Formula & Space group & Functional & Shortest interatomic distance [angstrom] \\
\hline
CdAl$_{2}$SnSb$_{4}$ & Cm & DFT-PBEsol & 2.647 \\